DFT results

reaction Ru(PhEt)(chd)* → Ru(cyclo[CH2CHCHCHCHCH])(PhEt)* + H* on Ru(0001), PhEt: ethylbenzene, chd: 1,3-cyclohexadiene by harmonic transition-state theory on rev-vdW-DF2 (remark: this method missed its lab check on barriers) -> log10 of the forward rate constant in s⁻¹ at 200 °C 1.7, log10 of the forward rate constant in s⁻¹ at 300 °C 3.7, log10 of the forward rate constant in s⁻¹ at 400 °C 5.2, base-10 logarithm of the per-site reverse rate constant in s⁻¹ at 300 °C and unit coverages -16.9, log10 of the reaction probability per gas-surface collision at 300 °C 0.0
loss of one Cl atom from adsorbed MoO2Cl to the surface, forming MoO2* and Cl*, on Si-terminated MoSi2(112) in the tetragonal phase by harmonic transition-state theory on r2SCAN+rVV10//rev-vdW-DF2 (remark: the same calculation in rev-vdW-DF2 missed its lab check on barriers; the surface itself rearranges) -> log10 of the forward rate constant in s⁻¹ at 200 °C 8.0, log10 of the forward rate constant in s⁻¹ at 300 °C 8.8, log10 of the forward rate constant in s⁻¹ at 400 °C 9.3, base-10 logarithm of the per-site reverse rate constant in s⁻¹ at 300 °C and unit coverages 5.0
the reaction RhF* → Rh* + F* on Rh(111) precovered with 4.0 I per nm², 1.01 nm² cell by harmonic transition-state theory on optB88-vdW//rev-vdW-DF2 (remark: the same calculation in rev-vdW-DF2 missed its lab check on clean surfaces' barriers; the saddle has no imaginary mode on a rigid slab) -> log10 of the forward rate constant in s⁻¹ at 200 °C 7.7, log10 of the forward rate constant in s⁻¹ at 300 °C 8.4, log10 of the forward rate constant in s⁻¹ at 400 °C 8.9, base-10 logarithm of the per-site reverse rate constant in s⁻¹ at 300 °C and unit coverages 10.3
SiBr3CH3* → SiBr2CH3* + Br* on Mo(110) by harmonic transition-state theory on optB88-vdW//rev-vdW-DF2 (remark: the same calculation in rev-vdW-DF2 missed its lab check on barriers; further bonds break past the saddle) -> log10 of the forward rate constant in s⁻¹ at 200 °C 12.8, log10 of the forward rate constant in s⁻¹ at 300 °C 12.8, log10 of the forward rate constant in s⁻¹ at 400 °C 12.8, base-10 logarithm of the per-site reverse rate constant in s⁻¹ at 300 °C and unit coverages 0.3, log10 of the reaction probability per gas-surface collision at 300 °C 0.0
Ir(acac)3(ad) → Ir(CH3C(O)CC(CH3)O)(acac)2(ad) + H(ad) at the iridium (111) surface, acac: acetylacetonate by harmonic transition-state theory on rev-vdW-DF2 (remark: this method missed its lab check on barriers) -> log10 of the forward rate constant in s⁻¹ at 200 °C 9.5, log10 of the forward rate constant in s⁻¹ at 300 °C 10.2, log10 of the forward rate constant in s⁻¹ at 400 °C 10.7, base-10 logarithm of the per-site reverse rate constant in s⁻¹ at 300 °C and unit coverages 1.2, log10 of the reaction probability per gas-surface collision at 300 °C 0.0
CH3C(CH)NC(CH3)NC(CH2)CH2* + O* → CH3C(C)NC(CH3)NC(CH2)CH2* + OH* on Cu(111) by harmonic transition-state theory on optB88-vdW//rev-vdW-DF2 (remark: the same calculation in rev-vdW-DF2 missed its lab check on barriers) -> log10 k_fwd (s⁻¹ per site, unit coverages) at 200 °C 0.2, log10 k_fwd (s⁻¹ per site, unit coverages) at 300 °C 2.5, log10 k_fwd (s⁻¹ per site, unit coverages) at 400 °C 4.1, base-10 logarithm of the per-site reverse rate constant in s⁻¹ at 300 °C and unit coverages 6.2
reaction Ni(CH3C(CH2)CH3)Cl* → NiCl* + CH3C(CH2)CH3* on Al/Ni-terminated NiAl(110) by harmonic transition-state theory on rev-vdW-DF2 (remark: this method missed its lab check on barriers; only an estimate, as no saddle converged) -> log10 of the forward rate constant in s⁻¹ at 200 °C -0.6, log10 of the forward rate constant in s⁻¹ at 300 °C 1.9, log10 of the forward rate constant in s⁻¹ at 400 °C 3.6, base-10 logarithm of the per-site reverse rate constant in s⁻¹ at 300 °C and unit coverages 6.9
the reaction CH3CH2CH2C* → CH3CH2CHC* + H* on Al/Ir-terminated IrAl(110) by harmonic transition-state theory on r2SCAN+rVV10//rev-vdW-DF2 (remark: the same calculation in rev-vdW-DF2 missed its lab check on barriers) -> log10 of the forward rate constant in s⁻¹ at 200 °C 6.6, log10 of the forward rate constant in s⁻¹ at 300 °C 7.7, log10 of the forward rate constant in s⁻¹ at 400 °C 8.4, base-10 logarithm of the per-site reverse rate constant in s⁻¹ at 300 °C and unit coverages 4.7